DFT results

CHGNet 0.3.0 (machine-learned potential) run on monoclinic Mg2MoO5 in C2, no. 5 finished: lowest optical phonon at the zone centre (negative if imaginary) = 73.19 cm⁻¹